DFT results

BiCd2BF4 (space group C2); HSE06; heat of formation: -1.97 eV/atom
orthorhombic Mg$_3$B$_5$C (space group Cmmm); r²SCAN; heat of formation: -0.16 eV/atom
orthorhombic Ni$_4$AgF$_{12}$ (space group Pnnn); r²SCAN; heat of formation: -1.92 eV/atom
hexagonal Sc$_4$KSbS$_4$ (space group P6$_3$/mmc); r²SCAN; heat of formation: -1.86 eV/atom
Ba2PN3 (space group Cmce); r2SCAN+rVV10; heat of formation: -1.15 eV/atom
orthorhombic DyNiAl2 (space group Cmcm); r2SCAN+rVV10; heat of formation: -0.68 eV/atom
LiRu9Pd2 (space group P-6m2); r²SCAN; heat of formation: -0.03 eV/atom
CaMg2(PO4)2 (space group P-3); r²SCAN; heat of formation: -2.92 eV/atom
KZrS2 (space group R-3m); r²SCAN; heat of formation: -1.76 eV/atom
CaAlB3O7 (space group Pc); r²SCAN; heat of formation: -2.87 eV/atom
RaGeAs2 (space group I-42d); HSE06+D3; heat of formation: -0.64 eV/atom
rock-salt CdS (space group Fm-3m); HSE06; heat of formation: -0.64 eV/atom [expt.: CdS (hexagonal, P63mc): formation enthalpy = -161.9 kJ/mol]
triclinic CO$_2$B$_2$F$_6$ (space group P-1); r2SCAN+rVV10; heat of formation: -2.56 eV/atom
rhombohedral BeGeF$_6$ (space group R-3); r²SCAN; heat of formation: -2.86 eV/atom
trigonal W$_4$Ti$_3$Si$_4$N$_{13}$ (space group P-3m1); r²SCAN; heat of formation: -1.14 eV/atom
Sc2HfO5 (space group Cmcm); r²SCAN; heat of formation: -3.84 eV/atom
CsInTe2 (space group I4/mcm); r2SCAN+rVV10; heat of formation: -0.92 eV/atom
orthorhombic MnGe$_7$O$_{16}$ (space group Immm); HSE06; heat of formation: -1.69 eV/atom
CsCl-type OsTi; r²SCAN; heat of formation: -0.81 eV/atom
AlSnO2(BO3) (space group Cmc21); r²SCAN; heat of formation: -2.35 eV/atom
tetragonal SnIn$_2$ZnAs$_4$ (space group I-42m); rev-vdW-DF2; heat of formation: -0.19 eV/atom
Mn2Ga3CrO8 (space group R-3m); r2SCAN+U; heat of formation: -2.21 eV/atom
rhombohedral GaCdSbTe (space group R3m); r²SCAN; heat of formation: -0.36 eV/atom
cubic Ru$_2$LiSi (space group Fm-3m); r²SCAN; heat of formation: -0.34 eV/atom
monoclinic TiNaOF$_3$ (space group P2$_1$/c); HSEsol; heat of formation: -3.32 eV/atom
Sr4Ga10Sn13 (space group I-43m); r²SCAN; heat of formation: -0.26 eV/atom
orthorhombic HfBaTe$_3$ (space group Pnma); r2SCAN+rVV10; heat of formation: -1.44 eV/atom
monoclinic ZrCu$_3$O$_4$ (space group C2/m); r2SCAN+U; heat of formation: -1.76 eV/atom
tetragonal Ni$_2$ThP$_2$ (space group I4/mmm); r²SCAN; heat of formation: -1.04 eV/atom
monoclinic sodium metaphosphate (space group P2$_1$/c); r²SCAN; heat of formation: -2.38 eV/atom [expt.: NaPO3 (phase not stated): formation enthalpy = -288.6 kcal/mol (298 K)]
Sc4AlB4N3 (space group R-3m); PBEsol; heat of formation: -1.25 eV/atom
orthorhombic PtSiS (space group Pmn2$_1$); r2SCAN+rVV10; heat of formation: -0.79 eV/atom